First-principles data

## Ni2InCuSn4 in P-3m1
hybrid DFT (HSE06) results
volume: 20 A^3/atom